Calculated properties

We ran HSE12s+SOC on a (100)-oriented slab of Au5Pd4 (about 8 Å thick ({110} on the underlying cubic axes)) and found that its average DOS within approximately ±0.2 eV of the Fermi level is 0.381 states/eV per atom.